SCAN predicts that orthorhombic Ca6CuPd2Au3 (space group No. 65) (remark: doubtful: it includes the strain energy of another functional's geometry) has an energy of mixing from Ca2PdAu and Ca2CuAu in the P4/mmm structure of -4.619 meV/atom.
SCAN predicts that orthorhombic Ca6Cu2PdAu3 (space group No. 65) (remark: doubtful: it includes the strain energy of another functional's geometry) has an energy of mixing from Ca2PdAu and Ca2CuAu in the P4/mmm structure of -2.062 meV/atom.